hybrid DFT (HSE06) gives yttrium replacing calcium in NiCa4O6 (R-3c) (crystallographic site 18e, x/a = 0.37, y/b = 0, z/c = 0.25) (remark: further charges may be stable) a (0/+) charge transition level above the VBM of 1.63 eV and a donor ionization energy (0/+) of 1.41 eV.
DFT (r2SCAN) gives a chemically disordered alloy of CaSnxRh1−xO3 (x = 0.5) (Pnma) an average first-neighbour Sn–O interatomic distance of 2.05 angstrom and an average first-neighbour Rh–O interatomic distance of 2.01 angstrom.
hybrid DFT (HSE06) gives Mg on C's site next to S on C's site in C (Fd-3m) (remark: another spin is within 0.1 eV) a total magnetic moment in charge state +2 of 0 Bohr magnetons.
RPA+ on HSE06's orbitals gives diffusion of interstitial nickel in Ge (net charge 0) (remark: The program warned of gap_may_close) a ΔEm for three-dimensional migration of 0.30 eV.
hybrid DFT (HSE06) gives the (1 0 0) face of ordered Hg0.5Cd0.5O (C2/m) (terminated by O over HgCd, from the bulk band edges) an ionisation energy of 6.63 eV.
hybrid DFT (HSE06) predicts that Sr on Hf's site next to Ta on Hf's site in HfO2 (Pca21) (remark: some electrons of Sr_Hf–Ta_Hf(-5) may be the host's own; Sr_Hf–Ta_Hf(-5) may not be converged; some electrons of Ta_Hf(-3) may be the host's own) has an association energy (energy cost of separating the pair) for (Sr_{Hf}–Ta_{Hf})′′′′′ formed from Sr_{Hf}′′ + Ta_{Hf}′′′ of -0.54 eV.
hybrid DFT (HSE06) gives ordered Mg0.5Hg0.5Cl2 (C2/m) a calculated band gap of the monolayer of 4.01 eV.
DFT (r2SCAN) predicts that ScO (Pmmn) has a formation energy of -3.14 eV atom⁻¹.